DFT results

Q: What does r2SCAN give for Ga1 O1 Sb1 Sr1 [P63mc] (remark: signs depend on the cell's orientation)?
A: The piezoelectric strain constant d15 is 16.0 pC/N, the piezoelectric strain constant d31 is 0.2 pC/N and the piezoelectric strain constant d33 is 3.3 pC/N.

Task: estimate the r2SCAN result for Hf1 O1 Se1 [P213] (remark: signs depend on the cell's orientation).
Answer: piezoelectric strain constant d14 -6.0 pC/N